| Compound | Space group | Theory | States at the Fermi level [per eV per atom] |
|---|---|---|---|
| CaIn2Sn6 | C2/m | r²SCAN | 0.44 |